Simulation summary

At the r2SCAN level, Ir2Zn3Ga [C2/c] shows an optical absorption per unit volume of a small spherical particle in water between 400 and 700 nm of 23 μm²/μm³ and an optical absorption per unit volume of a small spherical particle in water between 700 and 1350 nm of 7.3 μm²/μm³.

According to r2SCAN, ErNiAl [P6̄2m, no. 189] has an optical absorption per unit volume of a small spherical particle in water between 400 and 700 nm of 15 μm²/μm³ and an optical absorption per unit volume of a small spherical particle in water between 700 and 1350 nm of 7.0 μm²/μm³.

At the r2SCAN level, Mg₄NiPd₂ [R3̄m, no. 166] shows an optical absorption per unit volume of a small spherical particle in water between 400 and 700 nm of 25 μm²/μm³ and an optical absorption per unit volume of a small spherical particle in water between 700 and 1350 nm of 4.1 μm²/μm³.

According to r2SCAN, C40 VGe2 [P6422] has an optical absorption per unit volume of a small spherical particle in water between 400 and 700 nm of 8.7 μm²/μm³ and an optical absorption per unit volume of a small spherical particle in water between 700 and 1350 nm of 2.7 μm²/μm³.

According to r2SCAN, Ra₂CaOsO₆ [Fm3̄m, no. 225] has an optical absorption per unit volume of a small spherical particle in water between 400 and 700 nm of 4.8 μm²/μm³ and an optical absorption per unit volume of a small spherical particle in water between 700 and 1350 nm of 4.2 μm²/μm³.

At the r2SCAN level, LaNi2Ga2 [I4/mmm] shows an optical absorption per unit volume of a small spherical particle in water between 400 and 700 nm of 20 μm²/μm³ and an optical absorption per unit volume of a small spherical particle in water between 700 and 1350 nm of 5.6 μm²/μm³.

According to r2SCAN, ErAu₂ [I4/mmm, no. 139] has an optical absorption per unit volume of a small spherical particle in water between 400 and 700 nm of 18 μm²/μm³ and an optical absorption per unit volume of a small spherical particle in water between 700 and 1350 nm of 6.8 μm²/μm³.

According to r2SCAN, ZrNiRuGa [F4̄3m, no. 216] has an optical absorption per unit volume of a small spherical particle in water between 400 and 700 nm of 11 μm²/μm³ and an optical absorption per unit volume of a small spherical particle in water between 700 and 1350 nm of 5.5 μm²/μm³.

At the r2SCAN level, Mg₂Ir₅GaSi₂ [P4/mbm, no. 127] shows an optical absorption per unit volume of a small spherical particle in water between 400 and 700 nm of 19 μm²/μm³ and an optical absorption per unit volume of a small spherical particle in water between 700 and 1350 nm of 6.0 μm²/μm³.

According to r2SCAN+rVV10, CaGaBi₂ [P4/nmm, no. 129] has an optical absorption per unit volume of a small spherical particle in water between 400 and 700 nm of 10 μm²/μm³ and an optical absorption per unit volume of a small spherical particle in water between 700 and 1350 nm of 4.4 μm²/μm³.

According to r2SCAN, Co6AlGe [P4/mmm] has an optical absorption per unit volume of a small spherical particle in water between 400 and 700 nm of 18 μm²/μm³ and an optical absorption per unit volume of a small spherical particle in water between 700 and 1350 nm of 5.4 μm²/μm³.

According to r2SCAN, EuNpP2 [R-3m] has an optical absorption per unit volume of a small spherical particle in water between 400 and 700 nm of 13 μm²/μm³ and an optical absorption per unit volume of a small spherical particle in water between 700 and 1350 nm of 5.4 μm²/μm³.

At the r2SCAN+rVV10 level, Y2ZnTe [R-3m] shows an optical absorption per unit volume of a small spherical particle in water between 400 and 700 nm of 19 μm²/μm³ and an optical absorption per unit volume of a small spherical particle in water between 700 and 1350 nm of 10 μm²/μm³.

According to r2SCAN, Ba₃Cu₂Zn [P4/mmm, no. 123] has an optical absorption per unit volume of a small spherical particle in water between 400 and 700 nm of 26 μm²/μm³ and an optical absorption per unit volume of a small spherical particle in water between 700 and 1350 nm of 13 μm²/μm³.

At the r2SCAN level, W₂Al [P3̄m1, no. 164] shows an optical absorption per unit volume of a small spherical particle in water between 400 and 700 nm of 8.8 μm²/μm³ and an optical absorption per unit volume of a small spherical particle in water between 700 and 1350 nm of 7.7 μm²/μm³.

According to r2SCAN, W₃Pt₂N [P4₁32, no. 213] has an optical absorption per unit volume of a small spherical particle in water between 400 and 700 nm of 8.9 μm²/μm³ and an optical absorption per unit volume of a small spherical particle in water between 700 and 1350 nm of 3.0 μm²/μm³.

According to r2SCAN, BaRh2AsP [Cmcm] has an optical absorption per unit volume of a small spherical particle in water between 400 and 700 nm of 17 μm²/μm³ and an optical absorption per unit volume of a small spherical particle in water between 700 and 1350 nm of 9.1 μm²/μm³.

According to r2SCAN, YFeAl₅ [P4/mmm, no. 123] has an optical absorption per unit volume of a small spherical particle in water between 400 and 700 nm of 13 μm²/μm³ and an optical absorption per unit volume of a small spherical particle in water between 700 and 1350 nm of 4.6 μm²/μm³.

At the r2SCAN level, LiHg3 [P63/mmc] shows an optical absorption per unit volume of a small spherical particle in water between 400 and 700 nm of 11 μm²/μm³ and an optical absorption per unit volume of a small spherical particle in water between 700 and 1350 nm of 3.6 μm²/μm³.

According to r2SCAN, MgRhPtAl [F-43m] has an optical absorption per unit volume of a small spherical particle in water between 400 and 700 nm of 21 μm²/μm³ and an optical absorption per unit volume of a small spherical particle in water between 700 and 1350 nm of 6.7 μm²/μm³.

According to r2SCAN+U, Sr₃Fe₂GaO₉ [P3̄m1, no. 164] has an optical absorption per unit volume of a small spherical particle in water between 400 and 700 nm of 18 μm²/μm³ and an optical absorption per unit volume of a small spherical particle in water between 700 and 1350 nm of 16 μm²/μm³.

According to r2SCAN, ordered Ca₃Ga₀.₅Al₀.₅ [I4/mmm, no. 139] has an optical absorption per unit volume of a small spherical particle in water between 400 and 700 nm of 49 μm²/μm³ and an optical absorption per unit volume of a small spherical particle in water between 700 and 1350 nm of 5.3 μm²/μm³.

At the r2SCAN level, Sr3Pt2Sn4 [C2/m] shows an optical absorption per unit volume of a small spherical particle in water between 400 and 700 nm of 17 μm²/μm³ and an optical absorption per unit volume of a small spherical particle in water between 700 and 1350 nm of 5.7 μm²/μm³.

According to r2SCAN, CaIrZnSn [Cmc21] has an optical absorption per unit volume of a small spherical particle in water between 400 and 700 nm of 22 μm²/μm³ and an optical absorption per unit volume of a small spherical particle in water between 700 and 1350 nm of 5.3 μm²/μm³.

According to r2SCAN, pentacopper silicide (Cu₅Si) [Amm2, no. 38] has an optical absorption per unit volume of a small spherical particle in water between 400 and 700 nm of 18 μm²/μm³ and an optical absorption per unit volume of a small spherical particle in water between 700 and 1350 nm of 3.1 μm²/μm³.

At the r2SCAN level, Hf3Ni5 [Cmcm] shows an optical absorption per unit volume of a small spherical particle in water between 400 and 700 nm of 15 μm²/μm³ and an optical absorption per unit volume of a small spherical particle in water between 700 and 1350 nm of 4.0 μm²/μm³.

At the r2SCAN level, Ag₃Zn₄ [P6₃/m, no. 176] shows an optical absorption per unit volume of a small spherical particle in water between 400 and 700 nm of 16 μm²/μm³ and an optical absorption per unit volume of a small spherical particle in water between 700 and 1350 nm of 1.3 μm²/μm³.

At the r2SCAN level, BaLaAg₂ [P2₁/m, no. 11] shows an optical absorption per unit volume of a small spherical particle in water between 400 and 700 nm of 30 μm²/μm³ and an optical absorption per unit volume of a small spherical particle in water between 700 and 1350 nm of 6.8 μm²/μm³.

According to r2SCAN, Sr₂Zn₃Ga₅ [Ibam, no. 72] has an optical absorption per unit volume of a small spherical particle in water between 400 and 700 nm of 14 μm²/μm³ and an optical absorption per unit volume of a small spherical particle in water between 700 and 1350 nm of 6.8 μm²/μm³.

According to r2SCAN+rVV10, WMo₃Te₂Se₂S₄ [P3m1, no. 156] has an optical absorption per unit volume of a small spherical particle in water between 400 and 700 nm of 5.7 μm²/μm³ and an optical absorption per unit volume of a small spherical particle in water between 700 and 1350 nm of 0.95 μm²/μm³.

At the r2SCAN level, La₃Ni₂Rh₂Ge₄ [Immm, no. 71] shows an optical absorption per unit volume of a small spherical particle in water between 400 and 700 nm of 19 μm²/μm³ and an optical absorption per unit volume of a small spherical particle in water between 700 and 1350 nm of 6.7 μm²/μm³.

At the r2SCAN level, NiRh₂Se₄ [C2/m, no. 12] shows an optical absorption per unit volume of a small spherical particle in water between 400 and 700 nm of 17 μm²/μm³ and an optical absorption per unit volume of a small spherical particle in water between 700 and 1350 nm of 5.0 μm²/μm³.